First-principles data

## the reaction SiCl4* → SiCl3* + Cl* on Si-terminated Mo3Si(110)
RPBE//rev-vdW-DF2 results
remark: not checked against measurements
reaction energy (each species adsorbed separately): -0.78 eV

## the reaction Me-amd* + O* → CH3NC(CH3)NCH2* + OH* on Ru(0001), Me-amd: N,N'-dimethylacetamidinate
rev-vdW-DF2 results
remark: not checked against measurements
reaction energy (each species adsorbed separately): 0.31 eV

## surface reaction CH3N(C)CH_ads → CH3NC_ads + CH_ads over Co(0001)
optB88-vdW//rev-vdW-DF2 results
remark: not checked against measurements
reaction energy (each species adsorbed separately): -0.61 eV

## Si(111), with one H on each top Si atom, etch step (*Si)3SiH + F2(g) → (*Si)3SiF + HF(g) (F2 replacing H), 1.15 nm² cell
HSE06-D3(BJ)//r²SCAN+rVV10 results
remark: not checked against measurements
reaction energy (from the separated reactants to the separated products): -6.66 eV
reaction energy (from the separated reactants to the adsorbed products, before desorption): -6.78 eV
desorption energy of the gaseous product: 0.12 eV

## elementary step CH3CCHCCH2* → CH3CCH* + CH2C* on RhAl(110) with mixed Al/Rh termination
r²SCAN+rVV10//rev-vdW-DF2 results
remark: not checked against measurements
reaction energy (each species adsorbed separately): 0.19 eV

## surface reaction MoOCl3* + Zn* ⟶ MoOCl2* + ZnCl* on the Mo(110) slab
optB88-vdW//rev-vdW-DF2 results
remark: this method puts whole depositions too far uphill
reaction energy (each species adsorbed separately): 0.20 eV

## CH2(ads) → CH(ads) + H(ads) on TiSi(210) (Si termination, b < c < a setting)
RPBE//rev-vdW-DF2 results
remark: not checked against measurements
reaction energy (each species adsorbed separately): 0.37 eV

## surface reaction CHCCCHCHC_ads → CCHCHC_ads + CHC_ads over Rh(211)
r²SCAN+rVV10//rev-vdW-DF2 results
remark: not checked against measurements; the slab's lower magnetic state isn't used
reaction energy (each species adsorbed separately): -0.87 eV